DFT-PBE run on ZrPtS2Se2, two-dimensional (2D) nanosheet, in-plane uniaxial ε = +1.5%, ⊥ shortest lattice translation finished: in-plane transverse strain = -0.266 %